1. MgCd3Te4 [Pm], V substituting for Cd (site 3 of 3), 1 in 12: r²SCAN lattice parameter a 7.519 Å, b-axis lattice constant 4.653 Å, unit cell dimension c 7.933 Å, average distance from the dopant site to its 4 nearest neighbors 2.759 Å, change in cell volume per atom -0.603 %
2. SrPtCuGa2 [P4/nmm]: HSE mean density of states in a window of roughly ±0.4 eV centred on EF 0.369 states/eV per atom
3. Ir3PtAl4 [P4/mmm], (110)-oriented surface, 8.2 Å thick film: GGA-PBEsol mean density of states in a window of roughly ±0.2 eV centred on EF 0.547 states/eV per atom
4. TiTaNi2AlSi3 [Pmm2]: r²SCAN calculated energy band gap 0.00 eV
5. TlBr [Cmcm], sheet, 1 layer: r2SCAN+rVV10 formation energy from the elements -0.99 eV atom⁻¹
6. Sc2C3N6 [C2/m]: MACE-MPA-0 (machine-learned potential) Debye temperature derived from elastic moduli 640.9 K
7. Co, thin film exposing the (0001) face, approx. thickness 10 Å, Fe instead of the outermost Co: GGA-PBEsol WF 5.12 eV
8. In2GaAl3P6 [Pm], neutral indium self-interstitial, 24-atom simulation cell, with respect to the elemental phases: GGA-PBEsol E_form 3.45 eV
9. CoNi2 [C2/c], (110)-oriented surface, 10.6 Å thick film: GAM total magnetic moment per atom 1.08 μ_B/atom
10. chalcopyrite AgAlS2, silver-site ruthenium, 1 out of 10: PET-OMat-S (machine-learned potential) substitution energy 2.55 eV
11. Ba4Sr4Ca5 [P-1], neutral antisite calcium on the barium sublattice, 26 atoms/cell: GGA-PBEsol mean density of states in a window of roughly ±0.4 eV centred on EF 1.518 states/eV per atom
12. Ti2NiB2 [P4/mbm], nickel-site aluminum, 1 out of 8: BEEF-vdW (remark: doubtful: it includes the strain energy of another functional's geometry) substitution energy 0.01 eV
13. TlTaF6 [R-3m], (11-20)-oriented surface, 7.8 Å thick film: MS1 (remark: doubtful: it includes the strain energy of another functional's geometry) specific surface energy 0.05 J m⁻²
14. Ba2AuTe2F2 [P-4m2], neutral vacant barium site, 28-atom simulation cell, with respect to the elemental phases: LDA (remark: doubtful: it includes the strain energy of another functional's geometry) E_form 6.38 eV
15. RbK2P [Fm-3m]: r²SCAN calculated max. energy gap near EF 1.518 eV, calculated HOMO-LUMO gap 1.518 eV
16. kingstonite (Rh3S4), neutral vacant sulfur site (site 1 of 4), 42 atoms/cell: HSE mean density of states in a window of roughly ±0.4 eV centred on EF 0.195 states/eV per atom
17. PtBi2Se [R-3m]: r2SCAN+SOC mean density of states in a window of roughly ±0.4 eV centred on EF 0.495 states/eV per atom
18. Ta3B2 [P4/mbm], boron-site tellurium, 1 out of 12: LDA mean density of states in a window of roughly ±0.4 eV centred on EF 0.274 states/eV per atom
19. ordered Mg0.5Cd0.5In2O4 [R3m], neutral magnesium self-interstitial, 28-atom simulation cell, with respect to the elemental phases: r²SCAN E_form 0.39 eV
20. Mn2Rh4AlSi [P4/mmm]: LDA mean density of states in a window of roughly ±0.4 eV centred on EF 0.422 states/eV per atom, spin polarization around the Fermi energy 39.85 %, highest spin magnetic moment among all atomic sites 3.410 μ_B, E_MAE (easy axis > 0) 0.009 meV per atom, MCA energy density (+ easy axis, − easy plane) 0.116 MJ/m³, orbital moment of the most magnetic element 0.035 μ_B
21. Au3TaSe2S2 [Cmm2]: WC (remark: doubtful: it includes the strain energy of another functional's geometry) formation energy referenced to the P-43m phases of Au3TaSe4 and Au3TaS4 -4.413 meV per atom
22. Ta6Ru7 [R-3m]: GGA-PBEsol calculated energy band gap 0.00 eV
23. SrCaAuAl [Amm2], (110)-oriented surface, 9.4 Å thick film: HSE WF 3.01 eV
24. stannite-type Cu2HgGeS4, germanium-site lead, 1 out of 4: r²SCAN lattice parameter a 5.541 Å, unit cell dimension c 10.66 Å, average distance from the dopant site to its 4 nearest neighbors 2.549 Å, change in cell volume per atom 2.829 %
25. In4GaAlSb6 [P3m1]: PET-MAD-S 1.6 (machine-learned potential) arithmetic mean of the Voigt and Reuss shear moduli 22.82 GPa, E_VRH 58.53 GPa, elastic tensor component C11 79.41 GPa, elastic tensor component C12 29.22 GPa, elastic tensor component C13 24.75 GPa, elastic tensor component C33 86.99 GPa
26. Ba3Sb2P [P-62m], neutral vacant phosphorus site, 36 atoms/cell: r²SCAN average outward breathing displacement of the defect's nearest neighbours 0.040 Å, displacement d_max of the most displaced host atom 0.248 Å
27. RbMnVBr6 [P312], (11-20)-oriented surface, 6.7 Å thick film: vdW-DF-cx highest spin magnetic moment among all atomic sites 4.595 μ_B
28. RbBeCl3 [Cmc21], (010)-oriented surface, 6.9 Å thick film: MS2 calculated Eg^dir 5.908 eV
29. MnAl [Pm-3m]: SOGGA11 cell spin magnetic moment 28.65 μ_B, highest spin magnetic moment among all atomic sites 1.757 μ_B [lab value: MnAl (τ, P4/mmm): ordered moment 1.94 μB (for Mn)]
30. Mn2FeCo [Pmm2]: HISS mean density of states in a window of roughly ±0.4 eV centred on EF 0.640 states/eV per atom
31. davemaoite (CaSiO3) [Pm-3m], calcium-site rhodium, 1 out of 8: r²SCAN cell spin magnetic moment 3 μ_B, highest spin magnetic moment among all atomic sites 2.299 μ_B
32. Zr3Cu4Si4 [C2/m]: LDA mean density of states in a window of roughly ±0.4 eV centred on EF 0.428 states/eV per atom